DFT results

We ran HSE06 on monoclinic MgFeP₄O₁₂ (C2/c) and found that its high-frequency dielectric constant ε∞ is 2.54, its optical refractive index is 1.59, its birefringence magnitude is 0.018, its electronic zero-frequency reflectivity R(0) is 0.052 and its clamped-ion polarisability is 17.5 Å³ per formula unit.